At the r²SCAN ΔSCF level, the nearest metal to an H on metal at interstitial H (charge -1) in amorphous Ga-Zn oxide (Ga:Zn = 1:2) (remark: not checked against measurements; a learned potential made the glass; some sites include a lasting rearrangement of the glass; most sites probably have a lower form) shows an intersite spread in the chemical shift of the Ga 2p photoelectron binding energy (1σ, restricted to the 7 sites where that atom is Ga) of 0.20 eV and an intersite spread in the chemical shift of the Zn 2p photoelectron binding energy (1σ, restricted to the 22 sites where that atom is Zn) of 0.26 eV.